Crystal & System & Method & Remark & Result \\
\hline
gaseous RuI(CO)⁻ & triplet, anion of: carbonyliodoruthenium & r²SCAN-D4//ωB97X-D3(BJ) & the singlet is spin-contaminated, so the true gap is probably about twice this & electronic energy of the singlet relative to the triplet 0.37 eV \\
bare TiSi$_2$ (C54) (001) & reaction [C4H9S]* + HfCl4 → Cl* + [C4H9S]HfCl3 at a full inhibitor layer of butanethiol (bound by BuSH → C4H9S* + H*; 5.1 per nm²), less one molecule per cell,, supercell area of 1.57 nm² & r²SCAN+rVV10 & not checked against measurements; the separated products may be too high; the slab has a lower form & reaction energy (from the separated reactants to the separated products) 1.18 eV \\